formula	space group	case	theory	electronic density of states near the Fermi level (within about 0.2 eV) [states/eV per atom]
CoTi2Si2(100) slab	P4/mbm, tetragonal	8.8 Å thin film	r2SCAN	0.530